Simulation summary

DFT-r2SCAN predicts that ZrHfLaN₃ in P2₁/m, No. 11 has a density of states at the Fermi energy of 0.33 per eV per atom.
DFT-r2SCAN gives AuPt₂Sc₄ in R-3m, No. 166 a density of states at the Fermi energy of 0.67 per eV per atom.